Computed values

| Compound | Space group | Method | Result |
|---|---|---|---|
| KMo3S3 | P63/m | r2SCAN | real part of the dielectric function at 633 nm 13; dielectric loss factor ε″ at 633 nm wavelength 3.5 |
| tetragonal Pt3MnSr2As4 | P-4m2, no. 115 | r2SCAN | Mn atomic magnetic moment μ(Mn) 4.03 μB |
| Cr3GeN | Cmcm | r2SCAN | total magnetic moment per atom 0.00 μB/atom |
| monoclinic HfBr2Cl6 | C2/c, no. 15 | r²SCAN+rVV10 | V_zz at the Hf nucleus 11.8 ×10²¹ V/m²; quadrupole asymmetry parameter for hafnium 0.97; absolute value of eQV_zz/h at the hafnium nucleus 965 MHz; highest zero-field quadrupole resonance frequency of the Hf nuclei 186 MHz; V_zz at the Br nucleus 131 ×10²¹ V/m²; quadrupole asymmetry parameter for bromine 0.01 |